DFT results

Q: What does r²SCAN+D3(BJ) give for C$_{6}$Al$_{2}$Cl$_{10}$N$_{2}$Te$_{4}$ [P-1]?
A: The density is 2.838 g/cm³, the mean distance to the nearest neighbour is 1.819 Å, the lattice constant a is 6.445 Å, the lattice constant b is 8.514 Å, the lattice constant c is 11.19 Å and the mean distance from the Te site to its first shell of neighbours is 2.003 Å.

Task: estimate the rVV10 result for WHfS$_{2}$Se$_{2}$ [P-3m1].
Answer: density 7.383 g/cm³, mean distance to the nearest neighbour 2.577 Å, lattice constant a 3.541 Å, lattice constant c 12.10 Å and mean distance from the W site to its 6 nearest neighbours 2.606 Å

Q: What does r2SCAN give for InPd$_{2}$Ta [P4/mmm]?
A: The density is 12.20 g/cm³, the mean distance to the nearest neighbour is 2.782 Å, the lattice constant a is 3.314 Å, the lattice constant c is 6.304 Å and the mean distance from the Ta site to its 14 nearest neighbours is 2.961 Å.

Task: estimate the r2SCAN result for Ru$_{8}$Cr [I4/mmm].
Answer: density 11.84 g/cm³, mean distance to the nearest neighbour 2.645 Å, lattice constant a 8.004 Å, lattice constant c 3.767 Å and mean distance from the Ru site to its 12 nearest neighbours 2.668 Å

Q: What does HSE06 give for Li$_{2}$MgSiS$_{4}$ [I-42m]?
A: The density is 2.028 g/cm³, the mean distance to the nearest neighbour is 2.243 Å, the lattice constant a is 5.383 Å, the lattice constant c is 10.99 Å and the mean distance from the S site to its 4 nearest neighbours is 2.354 Å.

Task: estimate the PBEsol result for Co$_{3}$Fe$_{2}$Mn$_{5}$ [P4/mmm].
Answer: density 8.570 g/cm³, mean distance to the nearest neighbour 2.414 Å, lattice constant a 2.792 Å, lattice constant c 13.99 Å and mean distance from the Co site to its 14 nearest neighbours 2.586 Å

Q: What does r2SCAN give for SnGePb$_{4}$ [P-3m1]?
A: The density is 7.568 g/cm³, the mean distance to the nearest neighbour is 2.859 Å, the lattice constant a is 4.675 Å, the lattice constant c is 23.65 Å and the mean distance from the Pb site to its 4 nearest neighbours is 2.943 Å.

Q: What does PBEsol give for Zn$_{2}$Cr$_{4}$CO [P-3m1] (remark: not the ground state; doubtful)?
A: The density is 7.260 g/cm³, the mean distance to the nearest neighbour is 2.134 Å, the lattice constant a is 2.690 Å, the lattice constant c is 13.39 Å and the mean distance from the O site to its 6 nearest neighbours is 2.031 Å.

Q: What does r2SCAN give for Co2Pt5Pd3Si5 [R3m]?
A: The density is 11.09 g/cm³, the mean distance to the nearest neighbour is 2.397 Å, the lattice constant a is 3.505 Å, the lattice constant c is 65.56 Å and the mean distance from the Pd site to its 8 nearest neighbours is 2.731 Å.

Task: estimate the r2SCAN result for YSe$_{2}$ [P4$_{2}$/mnm].
Answer: density 4.391 g/cm³, mean distance to the nearest neighbour 2.807 Å, lattice constant a 6.669 Å, lattice constant c 4.199 Å and mean distance from the Se site to its 3 nearest neighbours 2.827 Å

Task: estimate the r2SCAN result for NiAu2Cu5 [Pmmm].
Answer: density 12.26 g/cm³, mean distance to the nearest neighbour 2.600 Å, lattice constant a 2.740 Å, lattice constant b 5.315 Å, lattice constant c 7.163 Å and mean distance from the Au site to its 12 nearest neighbours 2.644 Å

Q: What does r2SCAN give for Zn2Hg2SSe3 [R3m]?
A: The density is 6.604 g/cm³, the mean distance to the nearest neighbour is 2.487 Å, the lattice constant a is 4.116 Å, the lattice constant c is 41.18 Å and the mean distance from the Zn site to its 4 nearest neighbours is 2.456 Å.

Task: estimate the r2SCAN result for Nb$_{16}$CrTi [C2/m].
Answer: density 8.325 g/cm³, mean distance to the nearest neighbour 2.785 Å, lattice constant a 10.36 Å, lattice constant b 9.819 Å, lattice constant c 6.573 Å and β of the conventional cell 108.8 °

Task: estimate the PBEsol result for Mg$_{5}$FeY$_{3}$ [P-62m] (remark: not the ground state).
Answer: density 3.405 g/cm³, mean distance to the nearest neighbour 2.877 Å, lattice constant a 7.619 Å, lattice constant c 4.309 Å and mean distance from the Mg site to its first shell of neighbours 3.175 Å

Task: estimate the PBEsol result for CdSn$_{3}$S$_{4}$ [Pm-3m].
Answer: density 5.471 g/cm³, mean distance to the nearest neighbour 2.829 Å, lattice constant a 5.658 Å and mean distance from the Cd site to its 6 nearest neighbours 2.829 Å

Q: What does PBEsol give for Co$_{3}$Ni [P4/mmm]?
A: The density is 9.248 g/cm³, the mean distance to the nearest neighbour is 2.392 Å and the mean distance from the Ni site to its 8 nearest neighbours is 2.402 Å.

Task: estimate the HSE06+D3 result for C$_{2}$H$_{5}$N$_{3}$S$_{3}$ [Cc].
Answer: density 1.733 g/cm³, mean distance to the nearest neighbour 1.215 Å, lattice constant a 11.48 Å, lattice constant b 3.903 Å, lattice constant c 14.33 Å and β of the conventional cell 93.27 °

Q: What does r2SCAN give for InPd$_{3}$ [Pm-3m] ((110) in-plane biaxial strain of +1.2%)?
A: The density is 11.08 g/cm³, the mean distance to the nearest neighbour is 2.799 Å, the shortest distance from Pd to its first shell of neighbours is 2.799 Å, the longest distance from Pd to its first shell of neighbours is 2.866 Å and the strain normal to the (110) plane is -1.193 %.

Task: estimate the PBEsol result for BaPb3S4 [P4/mmm].
Answer: density 6.741 g/cm³, mean distance to the nearest neighbour 2.951 Å, lattice constant a 4.259 Å, lattice constant c 12.05 Å and mean distance from the Pb site to its 6 nearest neighbours 3.001 Å

Q: What does HSE06 give for In$_{2}$ScYN$_{4}$ [I-4m2]?
A: The density is 6.817 g/cm³, the mean distance to the nearest neighbour is 2.272 Å, the lattice constant a is 4.711 Å, the lattice constant c is 9.208 Å and the mean distance from the In site to its 2 nearest neighbours is 2.308 Å.

Q: What does PBEsol give for Sr2Mg2ZnHg3Si4 [Cm] (Cm order with 50% unlike pairs)?
A: The density is 6.523 g/cm³, the mean distance to the nearest neighbour is 2.680 Å, the lattice constant a is 15.22 Å, the lattice constant b is 8.762 Å, the lattice constant c is 10.79 Å and the β of the conventional cell is 134.8 °.

Q: What does r2SCAN give for SnC [P3m1]?
A: The density is 6.478 g/cm³, the mean distance to the nearest neighbour is 2.058 Å, the lattice constant a is 3.151 Å, the lattice constant c is 11.69 Å and the mean distance from the Sn site to its first shell of neighbours is 2.141 Å.

Task: estimate the r2SCAN result for RhCo2CuAl4 [R-3m].
Answer: density 6.674 g/cm³, mean distance to the nearest neighbour 2.504 Å, lattice constant a 4.097 Å, lattice constant c 20.14 Å and mean distance from the Rh site to its 8 nearest neighbours 2.520 Å

Task: estimate the PBEsol result for VNbMoMn [P42/mmc].
Answer: density 8.731 g/cm³, mean distance to the nearest neighbour 2.631 Å, lattice constant a 4.290 Å, lattice constant c 6.093 Å and mean distance from the Nb site to its 8 nearest neighbours 2.631 Å

Experiment gives BAs (zincblende, F-43m) a density of 5.22 g/cm³ (300 K).
Task: estimate the HSE06 result for BAs [P4$_{2}$/mnm].
Answer: density 4.963 g/cm³, mean distance to the nearest neighbour 2.047 Å, lattice constant a 5.840 Å, lattice constant c 3.364 Å and mean distance from the As site to its 4 nearest neighbours 2.071 Å

Task: estimate the PBEsol result for CuLu$_{2}$O$_{4}$ [I4/mmm].
Answer: density 9.785 g/cm³, mean distance to the nearest neighbour 2.063 Å, lattice constant a 3.783 Å, lattice constant c 11.32 Å and mean distance from the Lu site to its 4 nearest neighbours 2.192 Å

Task: estimate the r2SCAN result for TiAlS3 [Pnma].
Answer: density 3.320 g/cm³, mean distance to the nearest neighbour 2.387 Å, lattice constant a 6.318 Å, lattice constant b 9.093 Å, lattice constant c 5.955 Å and mean distance from the S site to its 4 nearest neighbours 2.472 Å

Q: What does r²SCAN+D3(BJ) give for VSe5 [Cmcm] (spins alternating (001) planes)?
A: The density is 5.204 g/cm³ and the mean distance to the nearest neighbour is 2.472 Å.

Q: What does r2SCAN give for Al$_{4}$PbBaSe$_{4}$Te$_{4}$ [C222]?
A: The density is 4.807 g/cm³, the mean distance to the nearest neighbour is 2.606 Å, the lattice constant a is 6.515 Å, the lattice constant b is 11.76 Å, the lattice constant c is 11.53 Å and the mean distance from the Pb site to its 8 nearest neighbours is 3.408 Å.

Q: What does r²SCAN+rVV10 give for Sn$_{2}$TiS$_{6}$ [P-31m]?
A: The density is 3.987 g/cm³, the mean distance to the nearest neighbour is 2.491 Å, the lattice constant a is 6.246 Å, the lattice constant c is 5.888 Å and the mean distance from the Ti site to its 6 nearest neighbours is 2.471 Å.

Task: estimate the HSE06 result for ReRa$_{2}$LiO$_{6}$ [Fm-3m].
Answer: density 8.673 g/cm³, mean distance to the nearest neighbour 2.131 Å, lattice constant a 8.280 Å and mean distance from the Li site to its 6 nearest neighbours 2.257 Å

Q: What does r2SCAN give for VMgF$_{6}$ [P4/mmm] (P4/mmm-type order, 33% pairs of dissimilar atoms)?
A: The density is 2.739 g/cm³ and the mean distance to the nearest neighbour is 1.854 Å.